Calculated properties

PBEsol on HSE06 geometries gives the Cu-Ca pair (Cu_{i}–Ca_{Al}) in α-alumina (R-3c) (charge +1, spin 1/2, about C1 symmetry, nucleus: Al with 6 O at 1.81 to 2.01 Å and 1 Cu at 2.23 Å, 2.23 Å from the atom with the most spin) (remark: the isotropic part lacks core polarization) an isotropic hyperfine parameter a for ²⁷Al of -5.82 MHz and a ²⁷Al anisotropic hyperfine constant b (A∥ = a + 2b) of 0.77 MHz.
PBEsol on HSE06 geometries predicts that the Mg-B pair (Mg_{Al}–B_{Al}) in aluminum nitride (charge 0, spin 1/2, about Cs symmetry, nucleus: Al with 4 N at 1.89 to 1.90 Å, 4.6 Å from the atom with the most spin, mean of 2 alike) (remark: the isotropic part lacks core polarization) has an isotropic hyperfine parameter a for ²⁷Al of 3.54 MHz and a ²⁷Al anisotropic hyperfine constant b (A∥ = a + 2b) of 1.42 MHz.